Calculated properties

According to r²SCAN+D3(BJ)-ATM, InVO4 (indium vanadate) (No. 30) has an energy relative to the Cmcm structure of 49.41 meV/atom.
According to BLYP, MgSeO4 (magnesium selenate) (No. 31) (remark: doubtful: it includes the strain energy of another functional's geometry) has an energy relative to the Cmcm structure of 43.73 meV/atom.